Computed values

## single N-for-O substitution in an amorphous oxide with cation composition In:Ga:Zn = 1:1:4, O site, original bond lengths 1.82 Å (Ga), 1.89 Å (Zn), 1.92 Å (Zn)
HSE06 (relaxed in HSE06) results
remark: a learned potential made the glass; not checked against measurements, and a related check on crystals missed; the RPA puts such levels lower in energy; one site in one model
Ec − ε(+/-): 0.82 eV